DFT results

[r2SCAN+SOC] CdHfNbC (space group P2/m): DOS near EF (about ±0.2 eV) = 0.505 states/eV per atom